Calculated properties

- ZrGeO3 (space group R-3): strained cells' stresses (r2SCAN+rVV10) longitudinal elastic constant supplied to AMSET 76 GPa
- MgAl2GeN4 (space group I-42m): strained cells' stresses (r2SCAN) longitudinal elastic constant supplied to AMSET 336 GPa
- CdBeSe2 (space group I-42d), temperature: 600, bands: hse06, carriers: electrons, doping: 19: strained cells' stresses (r2SCAN) longitudinal elastic constant supplied to AMSET 103 GPa
- AgGaTe2 (space group I-42d), temperature: 300, bands: hse06, carriers: electrons, doping: 19: strained cells' stresses (r2SCAN+rVV10) longitudinal elastic constant supplied to AMSET 73 GPa
- LiZn2InTe4 (space group I-42m): strained cells' stresses (r2SCAN+rVV10) longitudinal elastic constant supplied to AMSET 62 GPa
- Re2SeS3 (space group P-1): strained cells' stresses (r2SCAN+rVV10) longitudinal elastic constant supplied to AMSET 106 GPa
- LiZnPS4 (space group I-4): strained cells' stresses (r2SCAN+rVV10) longitudinal elastic constant supplied to AMSET 58 GPa
- MgCdGe2P4 (space group I-4): strained cells' stresses (r2SCAN) longitudinal elastic constant supplied to AMSET 122 GPa
- Mg8ZnN6 (space group P6_3/mcm): strained cells' stresses (r2SCAN) longitudinal elastic constant supplied to AMSET 225 GPa
- stannite Cu2CdSiTe4: strained cells' stresses (r2SCAN) longitudinal elastic constant supplied to AMSET 85 GPa
- Ga4GeSb2Te (space group I-42m): strained cells' stresses (r2SCAN) longitudinal elastic constant supplied to AMSET 98 GPa
- Zn2TeS (space group I-42d), temperature: 300, bands: hse06, carriers: electrons, doping: 19: strained cells' stresses (r2SCAN) longitudinal elastic constant supplied to AMSET 102 GPa
- Ba4In2Te2Se5 (space group Imm2), temperature: 600, bands: hse06, carriers: electrons, doping: 19: strained cells' stresses (r2SCAN) longitudinal elastic constant supplied to AMSET 38 GPa
- Sr2CaP2 (space group Cmc2_1): strained cells' stresses (r2SCAN+rVV10) longitudinal elastic constant supplied to AMSET 73 GPa
- ScVO2(SeO3)2 (space group P21/c): strained cells' stresses (r2SCAN) longitudinal elastic constant supplied to AMSET 79 GPa
- La3GaO6 (space group Cmc2_1), temperature: 900, carriers: electrons, doping: 19: DFT-r2SCAN longitudinal elastic constant supplied to AMSET 187 GPa
- BeCdGe2P4 (space group I-4): strained cells' stresses (r2SCAN+rVV10) longitudinal elastic constant supplied to AMSET 152 GPa
- Mo2SBr2 (space group Cmcm): strained cells' stresses (r2SCAN+rVV10) longitudinal elastic constant supplied to AMSET 54 GPa
- huanzalaite (MgWO4): strained cells' stresses (r2SCAN) longitudinal elastic constant supplied to AMSET 239 GPa
- InSbSe (space group Pm): strained cells' stresses (r2SCAN+rVV10) longitudinal elastic constant supplied to AMSET 36 GPa
- CdInPS (space group R3m): strained cells' stresses (r2SCAN+rVV10) longitudinal elastic constant supplied to AMSET 100 GPa
- sulvanite Cu3NbSe4 (space group P-43m), temperature: 600, bands: hse06, carriers: holes, doping: 19: strained cells' stresses (r2SCAN+rVV10) longitudinal elastic constant supplied to AMSET 77 GPa
- Ag2ZnIn2S5 (space group C222_1), temperature: 900, bands: hse06, carriers: holes, doping: 19: strained cells' stresses (r2SCAN) longitudinal elastic constant supplied to AMSET 88 GPa
- HgZnS2 (space group R3m): strained cells' stresses (r2SCAN) longitudinal elastic constant supplied to AMSET 95 GPa